HfNF₂* → HfF₂* + N* on the Hf/N-terminated HfN(100) surface
functional: r2SCAN+rVV10//rev-vdW-DF2
remark: this method puts whole depositions too far uphill
reaction energy E_rxn, non-interacting separate adsorbates: 2.23 eV

hexagonal La₂O₃, Si_La-Hᵢ pair, charge +1, spin 1/2, about C1 symmetry, nucleus: La with 7 O at 2.34 to 2.75 Å, 6.74 Å from the atom with the most spin
functional: DD-PBE0 on HSE06 geometries
remark: hardly checked against measurements for such a metal; this charge is never the stable one; probably depends on the cell's size; the orbital term is left out, and may be large; the isotropic part lacks core polarization
isotropic HFCC for lanthanum-139: 24.7 MHz
b(¹³⁹La) (A∥ = a_iso + 2b): -0.38 MHz

InGaZnO₄ (amorphous, surface OH: 6.9 nm⁻²), band of the scissor of CH2 bonded to C and N (mixed with the antisymmetric deformation of CH3 bonded to C; 2 modes per cell) at the reacting site before the step O-H* + O-SiH2(NEt2)* → (O)2SiH2* + HNEt2 (earlier: SiH2(NEt2)2 binds at O-H and loses NEt2 as HNEt2), slab model with a cell area of 1.2 nm²
functional: r2SCAN+rVV10
remark: such values missed their lab check in r2SCAN+rVV10; one small patch, and a learned potential made the glass
ν̃_harm of the band's lowest-wavenumber component: 1471 1/cm
harmonic wavenumber of the highest mode in the band: 1493 1/cm

rhombohedral LaAlO3 in R-3c, C on La's site
functional: r²SCAN
Bader charge of the C atom in charge state +1: 2.30 e
Bader charge of the C atom in charge state -1: 1.12 e
Bader charge of the C atom in charge state -2: 0.38 e
Bader charge of the C atom in charge state -3: -0.09 e

ordered Hf₀.₅Zr₀.₅O₂ in Pc, Si_Hf-Sr_Hf pair, polar orthorhombic phase, alternating Hf and Zr (001) layers, charge state -2, C1 symmetry
functional: RPBE at r2SCAN's lattice
average Si–O bond length over 4 bonds to the defect Si: 1.691 Å

chlorine-passivated Si(100)-2×1 surface with a single Cl on every dimer atom, S atom (in F2S, which has no bond to the surface; bonded to 2 F) of reacted SF4 (split into F2S (with no bond to the surface) and 2 × F (on Si)), at a coverage of 0.85/nm²
functional: PBEsol ΔSCF on r2SCAN+rVV10 geometries
remark: not checked against measurements; other products may be lower; less sure, as electrons probably drifted into a level that the hole pulls down
S 2p3/2 chemical shift referenced to the sulfur atom bonded to 4 F in the free SF₄ molecule: -5.76 eV

cubic Y₂O₃ in Ia-3, Al_Y-N_O pair, charge +3, C1 symmetry, local vibrational mode: the 3rd highest of 6
functional: r²SCAN
remark: its lab check passed, but had no case like this
harmonic vibrational wavenumber: 711 1/cm
harmonic vibrational frequency with the defect's ¹⁴N replaced by ¹⁵N: 710 1/cm

bare Ir(111), band of the C-H stretch of CH bonded to two C and Ir (the lower in wavenumber of 2 such; one mode per cell) at the reacting site after the step RuCp2 → Ru(C5H5)* + C5H5*, 1.0 nm² cell
functional: rev-vdW-DF2
remark: not checked against measurements; the product may have lower forms
IR intensity per cell with the field normal to the surface: 0.9 km/mol

SiCl₂I₂* ⟶ SiClI₂* + Cl* on the Si-terminated ZrSi₂(021) surface (c < a < b)
functional: RPBE//rev-vdW-DF2
remark: not checked against measurements
reaction energy E_rxn, non-interacting separate adsorbates: -1.33 eV

ordered AlSb₀.₇₅As₀.₂₅ in P-43m, point defect O_As, ordered phase of the alloy
functional: HSE06
remark: spin-orbit coupling matters here, and is left out; this method missed its lab check
(+/-) transition level above the valence band: 0.79 eV
(+/-) transition level below the conduction band: 0.64 eV

HF attack on a TaO(OH)₂-OTaO(OH)₂ cluster representing Ta₂O₅ with Ta–O bond rupture in aqueous medium, 1 M etchant, 3 more waters treated explicitly, bond from the metal to the incoming group forms first
functional: LC-ωPBE-D3(BJ)/SMD//B3LYP-D4
remark: this method missed its lab check; includes the metal's uptake of water; the metal may hold too few waters; forms with a further bridge, which can be much lower, were left out
Gibbs free energy of the reactant complex relative to the separated reactants at 25 °C: -77.4 kJ/mol
ΔG‡(TS1) vs. separated reactants (Ta–F formation, 25 °C): -53.5 kJ/mol
Gibbs energy ΔG of transition state 2 (transfer of hydrogen) relative to the infinitely separated reactants at 25 °C: -60.7 kJ/mol
Gibbs free energy change from the isolated reactants to the third transition state (coupled Ta-O cleavage and H transfer) at 25 °C: -70.2 kJ/mol

Si₅₂N₅₆H₁₆ model of Si-rich a-SiN:H with 13% hydrogen content, one Ar atom, at one cell's bottleneck, in a ring of 6 Si and 5 N atoms, centred 0.92 Å from the nearest atom of the undisturbed glass, closest contact Ar to N 2.52 Å
functional: transition-state theory on r2SCAN+rVV10
remark: not checked against measurements; the glass is a bond-switching model; bonds of the glass change; uncertain by an order of magnitude or more; a real film may be far more permeable
cell-specific log10 permeability (mol/(m s Pa), dilute gas, T = 25 °C): -112.5
cell-specific log10 permeability (mol/(m s Pa), dilute gas, T = 200 °C): -76.2
cell-specific log10 permeability (mol/(m s Pa), dilute gas, T = 400 °C): -57.9

antipolar orthorhombic (Pbca) ZrO2 with Si on 6.25% of the cation sites and Sn on 6.25% of the cation sites, stress-free, one quasi-random Zr28Si2Sn2O64 cell
functional: r²SCAN
remark: not checked against measurements
calculated band-gap energy (counting any defect levels): 3.95 eV

polar orthorhombic (Pca21) HfO2 with Sr on 3.12% of the cation sites and W on 3.12% of the cation sites, stress-free, one quasi-random Hf30SrWO64 cell, single domain, axis 1 the long one and 3 along the polarization as counted from fluorite
functional: r2SCAN+rVV10
clamped-ion contribution to the piezoelectric constant e33: 0.62 C/m2
internal-strain part of the piezoelectric stress constant e33: -2.13 C/m2
unrelaxed-ion elastic constant C33: 449 GPa

gas-phase ion-pair formation e⁻ + Ti(SiMe3)(OMe)3 → Ti(OMe)3⁺ + SiMe3⁻ + e⁻
functional: B2GP-PLYP-D3(BJ)//ωB97X-D3(BJ)
remark: not checked against measurements
thermochemical threshold Eth(0 K): 7.83 eV

Ta(CH₃)₃Cl₂* dissociation into Ta(CH₃)₃Cl* and Cl* on Al-terminated Al₃Ta(110) with 17.9 preadsorbed Ta atoms per nm², periodic surface cell of 1.4 square nanometres
functional: r2SCAN+rVV10//rev-vdW-DF2
remark: the same calculation in rev-vdW-DF2 missed its lab check on clean surfaces' barriers; it may split as it lands
reaction barrier measured from the adsorbed reactant: 0.25 eV

gas-phase reaction MoO2(acac)2 + C6H5OH → MoO(OC6H5)(acac)2(OH), second reactant: a molecular model of a phenolic hydroxyl; surface modeled: an oxidised carbon mask, or a resist; acac: acetylacetonate
functional: PBE0-D3(BJ)//ωB97X-D3(BJ)
remark: not checked against measurements
enthalpy of the singlet transition state relative to the separated reactants at 298 K: 85.2 kJ/mol

a-Al₂O₃ on a-InGaZnO₄, interstitial O (charge -2; 1.8 Å into the amorphous Al2O3 from the interface; nearest its centre are O at 0.0 Å, Al at 1.8 Å and Al at 1.9 Å) in a stack
functional: PBEsol on HSE06 geometries
remark: atoms' shifts narrowly missed their lab check; one small model of the interface; includes a wider rearrangement of the stack; atoms move off their sites
initial-state shift in the 1s binding energy of one oxygen atom caused by the defect centered 2.7 Å away: -0.46 eV
initial-state O 1s binding-energy shift caused by the defect (one atom 2.8 Å from the defect's centre, the 4th highest in value of 4 sorts there): -0.36 eV
defect-induced initial-state O 1s binding-energy shift for one atom 2.8 Å from the defect center (3rd highest value among 4 site types at that distance): -0.29 eV
initial-state O 1s BE shift due to the defect for the atom with the 2nd highest of 4 distinct values 2.8 Å from its center: -0.16 eV
defect-induced O 1s core-level binding energy shift (initial-state approximation, single atom at 2.8 Å from the defect centre, highest-valued of 4 groups there): -0.07 eV
initial-state shift in the 1s binding energy of one oxygen atom caused by the defect centered 3.0 Å away: -0.25 eV

amorphous 10:1:1 indium-gallium-zinc oxide, In atom (bonded to 6 O; to 5 O without the defect; 2.71 Å from the defect) at interstitial H (charge -1; as a hydroxyl; nearest metals In at 2.5 Å, In at 2.6 Å, In at 2.7 Å, In at 2.7 Å and In at 3.0 Å)
functional: HSE06 on r2SCAN geometries
remark: such values missed their lab check, which had only other elements; a learned potential made the glass; it may ionize in a larger cell; metals trap two of the electrons, and in HSE06 such forms are almost never as stable as charge +1; includes a lasting rearrangement of the glass
nuclear quadrupole interaction constant C_Q(¹¹⁵In): 179 MHz

Hf₀.₅Zr₀.₅O₂ (orthorhombic, (100) orientation) on SiO₂ (amorphous), Zr atom (bonded to 6 O at 1.99 to 2.26 Å; 2.1 Å from the defect's centre; 4.1 Å into the orthorhombic Hf0.5Zr0.5O2 from the interface) at an O vacancy (charge 0; 5.9 Å into the orthorhombic Hf0.5Zr0.5O2 from the interface) in a stack
functional: HSE06 ΔSCF
remark: atoms' shifts narrowly missed their lab check; one small model of the interface; the alloy is an ordered stand-in
ΔEB(Zr 3d) relative to the mean defect-free o-Hf₀.₅Zr₀.₅O₂ line: -0.93 eV

near-surface diffusion of O deeper into Al/Ru-terminated RuAl(110), 4 O adatoms per cell (5.3 per nm²), the least tightly bound one going from its lowest-energy absorbed state up to 2.15 Å deep to the lowest-energy one 2.15–4.3 Å deep, the rest staying on the surface
functional: r2SCAN+rVV10 on rescaled rev-vdW-DF2 geometries
remark: not checked against measurements; the slab may have a lower magnetic state
overall electronic energy barrier (w/o ZPVE): 1.93 eV

rupture of the Si–N linkage of Si(OH)F₂-NHSiH₃, a molecular model of silicon nitride, by HF together with H₃PO₄ in aqueous medium, 3 additional explicit water molecules, 1 M preassociated etchant, associative pathway
functional: LC-ωPBE-D3(BJ)/SMD//B3LYP-D4
remark: this method missed its lab check
Gibbs free energy of the reactant complex relative to the separated reactants at 25 °C: 23.1 kJ/mol
ΔG‡(TS1) vs. separated reactants (Si–F formation, 25 °C): 38.2 kJ/mol
Gibbs free energy of the first intermediate (adduct) relative to the separated reactants at 25 °C: 1.0 kJ/mol
Gibbs energy ΔG of transition state 2 (transfer of hydrogen) relative to the infinitely separated reactants at 25 °C: 9.8 kJ/mol
relative free energy at 25 °C of the adduct formed as the second intermediate, with the sum of the isolated reactants set to zero: -21.9 kJ/mol
Gibbs free energy change from the separated reactants to the product complex at 25 °C: -48.1 kJ/mol

a-Al₂SiO₅, reaction Al-O + NH3 → Al-NH2 + H-O of one molecule with one Al-O bond, single site chosen for a low-energy TS and product: bond length 1.72 Å, Al under attack bound to 4 O, departing O bound to 2 Al with a bond angle of 169°
functional: r2SCAN+rVV10
remark: a learned potential made the glass; other bonds change too
ZPE(pre-reaction complex) − ZPE(free molecule) − ZPE(empty glass): 0.15 eV

W₂N in I4₁/amd, free-standing [100] NW (diameter 0.93 nm), 24 atoms per unit cell, composition W₁₆N₈
functional: PBEsol on rescaled r2SCAN geometries
remark: not checked against measurements
excess energy with respect to bulk at 0 K: 0.905 eV per atom
excess energy normalized by the nominal surface area at 0 K: 2.81 J m⁻²